DFT results

Within r²SCAN+rVV10, La6SeCl8 in R-3 is found to have an exfoliation energy of 14.3 meV/Å², an E_exfoliation of 43 meV atom⁻¹, a monolayer density of states at the Fermi level of 0.48 per eV per atom, a monolayer work function of 3.83 eV and a layer thickness z_max − z_min from atomic coordinates of 6.69 Å.

Within HSE06, migration of the K interstitial in zircon-type hafnium silicate (q = +1) is found to have a barrier to migration in the [0 0 1] direction of 0.03 eV.

Interstitial H in ZnTa2O6 in Pbcn was studied in r²SCAN with HSE06 band edges (remark: further charges may be stable), where its (+/-) defect level above the top of the valence band equals 4.52 eV and its (+/-) defect level below the bottom of the conduction band equals 0.13 eV.

The (001) face of Ge2NRu2Sr2 in C2/m (outermost layer Sr, subsurface Ge) was studied in r²SCAN, where its surface formation energy equals 0.63 J m-2.

The (100) face of intermetallic BaPt2 in Fd-3m (outermost layer half a layer of Ba, subsurface 2 Pt) was studied in r²SCAN, where its surface formation energy equals 0.94 J m-2.

Within r²SCAN, the (10-11) face of intermetallic Mg3Au in P-3c1 (outermost layer half a layer of MgAu, subsurface Mg) is found to have a surface formation energy of 1.07 J m-2.

Within r²SCAN+rVV10, the cesium thallium tin selenide CsTlSnSe2 in C2/m is found to have a V/N of 36.0 Å3/atom.

The (001) face of intermetallic Ca2Bi in I4/mmm (outermost layer Ca, subsurface Bi, from the bulk band edges) was studied in r²SCAN+rVV10, where its electron affinity (EA) equals 2.59 eV.

Ga on Si's site next to interstitial Cu in diamond cubic Si in Fd-3m was studied in HSE06 (remark: shallow levels aren't counted), where its q (only stable state) equals 0 e.

Within r²SCAN+rVV10 with HSE06 band edges, a substitutional Li impurity at the Pb site in galena (lead sulfide) is found to have a (0/-) defect level above the top of the valence band of 0.00 eV and a (0/-) defect level below the bottom of the conduction band of 0.80 eV.

Within r²SCAN, the (101) face of LaN4PZn2 in I-42m (outermost layer half a layer of La, subsurface N, from the bulk band edges) is found to have an E_vac − E_VBM of 2.95 eV.

Within HSE06, the (001) face of AsS3Sb in Pnma (outermost layer S, subsurface AsS, from the bulk band edges) is found to have an electron affinity (EA) of 3.90 eV.

Within r²SCAN with HSE06 band edges, H at an interstitial site in Al2O7Si2 in C2/c (in the growth that favours it most) is found to have a defect formation energy at the valence band maximum (q = +1) of -2.25 eV, a defect formation energy at the valence band maximum (q = 0) of 3.42 eV and a defect formation energy at the valence band maximum (q = -1) of 7.72 eV.

The (101) surface of SrIrIn5 in P4/mmm (ending in Sr over In and, on the other side, ending in In over In and IrIn) was studied in r²SCAN, where its γ_avg equals 0.84 J m-2 and its mean tensile surface stress τ (in-plane average) equals 1.2 N/m.

Within r²SCAN with HSE06 band edges, a native S interstitial in Mg5SSe4 in Immm is found to have an unpaired electron count at charge +1 of 1 and an unpaired electron count at charge 0 of 0.00.

The S_Se + Se_S antisite pair in bulk Janus 3R-molybdenum sulfide selenide (charge: 0) was studied in r²SCAN+rVV10, where its E_f (close antisite pair) equals -0.06 eV.

Within r²SCAN with HSE06 band edges, Ho on Na's site in Rb2NaHoF6 in I4/m (remark: further charges may be stable) is found to have a number of unpaired electrons outside 4f shells in charge state +2 of 0.00, a number of unpaired electrons outside 4f shells in charge state +1 of 1 and a number of unpaired electrons outside 4f shells in charge state 0 of 0.00.

Within r²SCAN, the (110) surface of CuSbF6 in Fm-3m (ending in 2 F over CuSbF2) is found to have a workfunction of 5.93 eV.

A Sb antisite on the Al site in Al2AsSb in P-4m2 (in the growth that favours it most) was studied in r²SCAN+rVV10 with HSE06 band edges, where its defect formation energy at the valence band maximum (q = +2) equals 0.52 eV, its defect formation energy at the valence band maximum (q = +1) equals 0.96 eV, its defect formation energy at the valence band maximum (q = 0) equals 1.85 eV, its defect formation energy at the valence band maximum (q = -1) equals 3.50 eV and its defect formation energy at the valence band maximum (q = -2) equals 5.22 eV.

the palladium gold silicide Pd5AuSi in P4/mmm was studied in r²SCAN, where its shortest Pd–Si bond length equals 2.42 Å and its shortest Pd–Au bond length equals 2.79 Å.

Within HSE06, the (10-11) face of yttrium aluminum carbide YAl3C3 in P63/mmc (outermost layer half a layer of Y, subsurface AlC, from the bulk band edges) is found to have an E_vac − E_VBM of 3.85 eV.

Within HSE06, Ba4In2O7 in Cmcm is found to have a theoretical bandgap in the monolayer limit of 2.14 eV.

A substitutional N impurity at the Se site in silver magnesium indium selenide AgMg2InSe4 in I-42m was studied in r²SCAN+rVV10 with HSE06 band edges (remark: further charges may be stable), where its (0/-) defect level above the top of the valence band equals 0.65 eV and its (0/-) defect level below the bottom of the conduction band equals 1.57 eV.

Within r²SCAN, a self-localized electron in wurtz-stannite Cu2HgSe4Si (remark: no self-trapped carrier was found) is found to have an energy gain of the trapped state over the delocalized state of 0.00 eV.

Within r²SCAN, the (0001) face of C5Hf8N3 in R-3m (outermost layer CN (out of CN3), subsurface 4 Hf) is found to have a workfunction of 5.47 eV.

Within r²SCAN+rVV10 with HSE06 band edges, a substitutional Co impurity at the Mg site in sodium magnesium telluride Na14Mg2Te9 in P-3 is found to have an E_ZPL (hole capture, initial charge -1) of 2.57 eV, a lattice relaxation energy for hole capture by the -1 charge state of 0.32 eV, a mean phonon energy ħω for hole capture at q = -1 of 20 meV, a lower bound to the Huang-Rhys S factor for hole capture at a centre in charge state -1 of 16.4, a ΔEb (classical, nonradiative hole capture, q = -1) of 3.91 eV and a photoluminescence peak energy for radiative recombination of a valence-band hole with the defect in charge state -1 of 2.24 eV.

The (11-20) face of intermetallic Zr3Co2CuAl3 in P-62m (outermost layer Zr, subsurface Co2Cu) was studied in r²SCAN, where its workfunction equals 3.84 eV.

Within r²SCAN+rVV10 with HSE06 band edges, a vacancy on the Cd sublattice in magnesium cadmium telluride MgCdTe2 in I-42d (in the growth that favours it most) is found to have a defect formation energy at the valence band maximum (q = +4) of 2.43 eV, a defect formation energy at the valence band maximum (q = +3) of 1.75 eV, a defect formation energy at the valence band maximum (q = +2) of 1.56 eV, a defect formation energy at the valence band maximum (q = +1) of 2.22 eV, a defect formation energy at the valence band maximum (q = 0) of 2.48 eV and a defect formation energy at the valence band maximum (q = -1) of 2.65 eV.

Within HSE06, the (0001) face of calcium magnesium antimonide CaMg2Sb2 in P-3m1 (outermost layer Mg, subsurface Sb, from the bulk band edges) is found to have an E_vac − E_VBM of 3.86 eV.

Within r²SCAN, the (0001) face of intermetallic La2Au4SnBi in P-3m1 (outermost layer Au, subsurface La) is found to have a workfunction of 4.15 eV.

A random alloy of Mn3Ni0.5Cu0.5N in Pm-3m was studied in r²SCAN, where its average manganese–nickel nearest-neighbour (NN) separation equals 2.74 Å and its average manganese–copper nearest-neighbour (NN) separation equals 2.78 Å.

The (101) face of intermetallic MgHfRhIn in P4mm (outermost layer In, subsurface Hf and, on the other side, outermost layer Mg, subsurface Rh) was studied in r²SCAN, where its γ_avg equals 1.48 J m-2 and its mean tensile surface stress τ (in-plane average) equals 1.2 N/m.